Calculated properties

According to rev-vdW-DF2, the surface reaction MoCl4(ads) + Si(ads) → MoCl3(ads) + SiCl(ads) on Mo(110) bearing 10.7 preadsorbed Si per nm² (periodic surface cell of 1.12 square nanometres) (remark: the saddle has no imaginary mode on a rigid slab; the surface itself rearranges) has a TS Mo···Cl distance (bond cleavage) of 2.70 Å, a forming Cl-Si bond distance at the TS of 2.89 Å, a q_Bader(ads) at the TS of -1.46 e and a zero-point energy correction to the forward activation energy of 0.01 eV.

According to rev-vdW-DF2, MoO2Cl* dissociation to MoO2* and Cl* on the Mo/N termination of β-Mo2N(001) has a TS Mo···Cl distance (bond cleavage) of 2.46 Å, a ν‡ (magnitude of the imaginary frequency, fixed slab) of 84 1/cm, a q_Bader(ads) at the TS of -1.21 e and a zero-point energy correction to the forward activation energy of -0.03 eV.

According to rev-vdW-DF2, the reaction MoOCl4* + Si* → MoOCl3* + SiCl* on Si-terminated tetragonal MoSi2(112) precovered with 16.9 Si per nm² (1.24 nm² cell) (remark: the layer has a lower arrangement that the search missed; the barrier may be too high, as the path starts above the reactants' lowest state; the surface itself rearranges; the layer rearranges into a lower form than its reference; the barrier may be too low, as DFT didn't follow the whole path; DFT didn't follow the whole path) has a TS Mo···Cl distance (bond cleavage) of 2.48 Å, a forming Cl-Si bond distance at the TS of 3.57 Å, a ν‡ (magnitude of the imaginary frequency, fixed slab) of 75 1/cm, a q_Bader(ads) at the TS of -1.17 e and a zero-point energy correction to the forward activation energy of -0.01 eV.